Simulation summary

M11 run on half-Heusler LiZnAs (F-43m), +2% uniaxial strain along [110], other dimensions held finished: calculated energy band gap = 5.58 eV [experiment: unstrained LiZnAs (F-43m): band gap = 1.51 eV]
ωB97X run on LT-TiPtGe, under 12 GPa finished: calculated energy band gap = 5.87 eV